Within r²SCAN-D4/SMD//B3LYP-D4, the Ge wet-etch step modeled by Ge-Ge cleavage of the GeH₂(GeH₃)-GeH₃ cluster with HF in water (4 further explicit waters, etchant at 1 mol/L, direct path with no adduct) (remark: this method missed its lab check) is found to have a reactant-complex free energy at 25 °C, referenced to the free reactants of 27.3 kJ/mol and a Gibbs free energy change from the separated reactants to the product complex at 25 °C of 43.6 kJ/mol.

A Zn atom (bonded to 5 O; to 4 O without the defect; 3.72 Å from the defect) at an O vacancy (charge +2; the missing O was bonded to 2 Ga and 1 Zn; nearest metals Zn at 2.1 Å, Ga at 2.1 Å, Ga at 2.5 Å, Ga at 3.1 Å and Ga at 3.7 Å) in amorphous Ga-Zn-O with Ga:Zn = 1:1 was studied in r2SCAN (remark: such values missed their lab check; a learned potential made the glass; includes a lasting rearrangement of the glass), where its ⁶⁷Zn quadrupole coupling constant (C_Q) equals 18.6 MHz and its EFG asymmetry parameter η equals 0.37.

A surface W atom (bonded to H and 10 W, and to 2 C of the adsorbate; 0.1 Å above the adsorbate-free surface's top heavy atom) beside intact adsorbed (2,4-dimethylpentadienyl)(ethylcyclopentadienyl)ruthenium on bare W(110) surface (coverage 0.88 per nm²) was studied in PBEsol ΔSCF on r²SCAN+rVV10 geometries (remark: its lab check passed, but had no case like this; partly dissociated, with a bond stretched by over 18%), where its W 4f7/2 binding energy (referenced to the Fermi level, calibrated to one measured line) equals 31.46 eV and its W 4f7/2 core-level shift with respect to the substrate line equals 0.07 eV.

Al(CH3CH(CH2)CH3)2(Me-amd) adsorbed on Al/Cu-terminated θ-CuAl2(101) (Me-amd: N,N'-dimethylacetamidinate) was studied in optB88-vdW//rev-vdW-DF2 (remark: the same calculation in rev-vdW-DF2 missed its lab check), where its ΔE_ads (negative for stable adsorption) equals -1.74 eV and its E_f (vs. Al(s), CH₄(g), NH₃(g), H₂(g)) equals 6.36 eV.

The titanium-silicon pair (TiSi–SiN) in β-silicon nitride (charge +3, spin 1, on the N site with 3 Si at a mean 1.74 Å, about Cs symmetry, nucleus: Si with 4 N at 1.72 to 1.80 Å, 3.67 Å from the atom with the most spin, mean of 2 alike) was studied in DD-PBE0 on HSE06 geometries, where its spin density integrated over the atom's Voronoi cell equals 0.001 electrons.

A rhenium substitutional (ReNb) in niobium was studied in PBEsol (remark: a doubtful electronic state; this method missed its lab check), where its isotropic elastic dipole (positive for lattice expansion) equals -4.4 eV.

Within r²SCAN-D4//rev-vdW-DF2, solid Ti(C9H16NO2)2(NEt2)2 (C9H16NO2 has SMILES COCCCN=C(C)C=C(C)[O-]) (molecular crystal, space group C2/c, 2 formula units per primitive cell, hypothetical packing copied from the Zr analogue) (remark: the same calculation in rev-vdW-DF2 missed its lab check on differences between like compounds) is found to have an electronic energy change on sublimation (no vibrational terms) of 141.8 kJ/mol, a ΔH_subl at 298 K (est., static energy less 2RT) of 136.8 kJ/mol and a D4 vdW part of the vibrationless sublimation energy of 101.9 kJ/mol.

Within r2SCAN, an In atom (bonded to 5 O; to 6 O without the defect; 3.85 Å from the defect) at an O vacancy (charge +2; the missing O was bonded to 1 Ga and 3 Zn; nearest metals Zn at 2.3 Å, Zn at 2.4 Å, Zn at 2.6 Å, Ga at 3.0 Å and Zn at 3.4 Å) in amorphous In-Ga-Zn oxide (In:Ga:Zn = 2:1:3) (remark: not checked against measurements; a learned potential made the glass; without the cell's charged background, about 0.2 eV higher per unit of positive charge; with the core hole its sign may differ) is found to have an initial-state contribution to the In 1s binding energy shift from the average over In atoms in the defect-free film of -0.23 eV and a change in the atom's initial-state In 1s binding energy on introducing the defect of 0.01 eV.

An O atom (bonded to 4 Zn; 3.81 Å from the defect) at two interstitial H from a split H2 (charge 0; as one H on metal and a hydroxyl; the metals nearest to either H are Zn at 1.6 Å, Zn at 2.3 Å, Zn at 2.4 Å, Zn at 2.4 Å and Zn at 2.6 Å) in amorphous In-Zn oxide (In:Zn = 1:3) was studied in HSE06 on r²SCAN geometries (remark: such values missed their lab check; a learned potential made the glass), where its NQCC C_Q for ¹⁷O equals 0.88 MHz.

Within PBEsol, Ti at the Σ5 (001) twist grain boundary in fcc Cu (substituting for Cu, 3.13 solute atoms per nm²) (remark: the functionals differ on the solute's moment) is found to have a local magnetic moment on the Ti solute of 0.00 μB.

Within r²SCAN molecular dynamics, one impact of a neutral 50 eV Ar atom on fluorinated monoclinic HfO2(-111), with 18.3 F per nm² (incident at 75° from the normal, on a line that passes 0.66 Å from F 1.8 Å above the top and 1.29 Å from F 1.0 Å above the top, slab at 0 K) (remark: not checked against measurements; one trajectory, not a mean) is found to have an exit energy of the reflected Ar of 29.72 eV, a kinetic energy of reflected argon normalised to its impact energy (E/E0) of 59.4 %, an angle of reflection θr of Ar relative to the normal of 73 ° and an angle through which the reflected Ar projectile is deflected from its original direction of 33 °.

Within RPBE, diffusion of the pair of substitutional Cl and a vacancy on Ru sites along the Σ3 (111)[11̄0] symmetric tilt grain boundary in CsCl-type RuAl (remark: not checked against measurements) is found to have a segregation energy relative to the same defect in bulk RuAl (negative = favourable) of -3.00 eV.

Within HSE06, a nickel dopant on a silicon site (NiSi) in zincblende SiGe in F4̄3m (an ordered alloy, in its lowest form at each charge) (remark: not checked against measurements) is found to have a relaxation volume of the defect with charge +1, electron chemical potential at the VBM of -4.2 Å3, a V_rel (q = +1, EF = CBM) of -7.0 Å3, a (dE_f/dε_∥)_min over orientations, (001) biaxial strain, tension positive, q = +1, EF = E_VBM of -11 meV/%, a largest (most positive) strain derivative of the formation energy among defect orientations, (001) biaxial tension, charge state +1, Fermi level at the valence band maximum of 108 meV/%, a strain derivative of the defect formation energy for uniaxial stress along [110] (tensile strain positive), charge state +1, EF at the VBM, minimum over defect orientations of -5 meV/% and a formation energy change per unit tensile strain under [110] uniaxial stress, highest value over orientations, q = +1, EF at the valence band maximum of 52 meV/%.

an antiparallel bilayer of GaSe-type InS in AbbA CbbC stacking (sites lettered from the bottom, anions in capitals) was studied in LDA (remark: not checked against measurements), where its E_rel vs. AbbA BaaB stacking equals -1.09 meV per unit cell, its vertical separation between the closest atomic planes of neighboring layers equals 2.736 angstrom, its rigid-layer shear (C) mode frequency equals 17.8 cm-1 and its LB mode frequency (rigid-layer approximation) equals 25.9 cm-1.

Pca2₁ ZrO₂ with an uncompensated oxygen-vacancy concentration of 3.12% of the O sublattice ((001) film at -2% biaxial strain, Zr32O62 cell, uniform polarization reversal with the polar and spacer layers swapping roles) was studied in PBEsol (remark: not checked against measurements; an electronic state is unsure), where its E_reversed − E_initial (dopants fixed in place) equals 8.5 meV per formula unit and its Ps along c (ΔP/2) equals 61.8 μC cm⁻².

Within HSE06 ΔSCF on r²SCAN geometries, the strontium-strontium pair (SrHf–SrHf) in HZO in Pc (polar orthorhombic phase, Hf and Zr in alternate (001) planes, charge -2, atom: Sr with 8 O at 2.34 to 3.07 Å, part of the defect) (remark: such values missed their lab check, which had only other elements) is found to have a Sr 3d core-level binding energy shift relative to substitutional Sr on the Hf site in charge state -2 of 1.08 eV.